DFT results

Crystal & Space group & System & Functional & Average volume per atom [Å³ per atom] \\
\hline
tetragonal YBiO$_2$I$_2$ & P4mm, #99 & (001)-plane biaxial strain: +1% & HSE06+D3(BJ) & 23.0 \\